{"compound": "Sc3ZnC", "space_group": "Pm-3m", "method": "PBEsol", "density of states within about 0.4 eV of the Fermi level [states/eV per atom]": 1.001, "highest zone-centre vibration of the computed cell [cm⁻¹]": 520.8}
{"compound": "Sn₃Cu₂In", "space_group": "P-6m2", "method": "r²SCAN+SOC", "density of states within about 0.2 eV of the Fermi level [states/eV per atom]": 0.400}
{"compound": "LaAu₂Pb₂", "space_group": "I4/mmm", "method": "HSE06", "remark": "without LO-TO splitting", "top optical phonon [cm⁻¹]": 142}
{"compound": "Ir₂RhCu", "space_group": "P4mm", "method": "WC", "density of states within about 0.2 eV of the Fermi level [states/eV per atom]": 0.737, "mean Fermi velocity [10⁵ m/s]": 4.763}
{"compound": "SrSb2Sc2O7", "space_group": "R32", "method": "MACE-MPA-0 (machine-learned potential)", "volume [Å³ per atom]": 19.7}
{"compound": "Ge₆SiO₈", "space_group": "F-43m", "system": "at the lattice parameters of Sn₆SiO₈", "method": "r2SCAN", "mean distance to the nearest neighbour [Å]": 1.834, "mean distance from the Ge site to its 2 nearest neighbours [Å]": 1.915}
{"compound": "AlGaSe₅", "space_group": "I-4", "method": "vdW-DF-C09", "calculated band gap [eV]": 1.55}
{"compound": "CuNiGaAl", "space_group": "P4mm", "system": "on the lattice of PdNiGaAl", "method": "r2SCAN", "resistivity from phonons at 300 K (in the basal plane) [μΩ cm]": 9.196, "resistivity from phonons at 300 K (along c) [μΩ cm]": 11.54, "electron-phonon coupling constant λ": 0.359, "electrons' mean free path at 300 K [nm]": 12.74}
{"compound": "ScIn₂N₃", "space_group": "Immm", "method": "TM", "volume [Å³ per atom]": 12.3}
{"compound": "AlLa₂Y", "space_group": "P4mm", "method": "PBEsol", "remark": "without LO-TO splitting", "top optical phonon [cm⁻¹]": 215}
{"compound": "TiVCSi", "space_group": "P-3m1", "method": "r2SCAN", "resistivity at 300 K [μΩ cm]": 19.0}
{"compound": "TiPtSSe₃", "space_group": "Pm", "system": "+0.75% isotropic strain within the (100) plane", "method": "BEEF-vdW", "volume [Å³ per atom]": 23.4}
{"compound": "Zr₃TaNi₂", "space_group": "Fmm2", "method": "r²SCAN+rVV10", "volume [Å³ per atom]": 17.3}
{"compound": "Rb3Al2GaBi3H3", "space_group": "R3", "method": "r2SCAN", "calculated smallest direct gap [eV]": 0.639}
{"compound": "CdI2-type VTe₂", "system": "-4.5% isotropic strain within the (0001) plane", "method": "HSE06+D3(BJ)", "calculated band gap [eV]": 0.00}
{"compound": "MoAl", "space_group": "P4/nmm", "method": "r²SCAN-L", "density of states within about 0.2 eV of the Fermi level [states/eV per atom]": 0.495, "mean Fermi velocity [10⁵ m/s]": 4.498}